DFT results

## bare Ru(0001) surface, reaction [C6H17N2Si]* + Ru(PhEt)(Et-chd) → [C6H17N2Si]Ru(PhEt)* + Et-chd (Ru(PhEt)(Et-chd) = (1-ethyl-1,4-cyclohexadiene)(ethylbenzene)ruthenium) at a full inhibitor layer of bis(dimethylamino)dimethylsilane (bound by SiMe2(NMe2)2 → SiC6H17N2* + ½ H2; 1.9 per nm²), 1.57 nm² cell
r2SCAN+rVV10 results
remark: not checked against measurements
reaction energy from the separated reactants to the adsorbed products: 1.07 eV